{"formula": "Al₂GaZnMg", "sg": "#107", "case": "indium atom occupying an aluminum lattice site, 1 out of 10", "xc": "HSE12s", "density of states within about 0.4 eV of the Fermi level [states/eV per atom]": 0.209}
{"formula": "CuPtScMg", "sg": "#216", "case": "neutral platinum-on-magnesium antisite defect, 32-site supercell", "xc": "r2SCAN meta-GGA", "density of states within about 0.4 eV of the Fermi level [states/eV per atom]": 0.523}
{"formula": "GaZnNi", "sg": "#47", "case": "neutral zinc interstitial, 36-site supercell", "xc": "HSE06 hybrid DFT", "density of states within about 0.4 eV of the Fermi level [states/eV per atom]": 0.273}
{"formula": "Ir₃NbY₂", "sg": "#194", "xc": "TM", "density of states within about 0.4 eV of the Fermi level [states/eV per atom]": 0.676}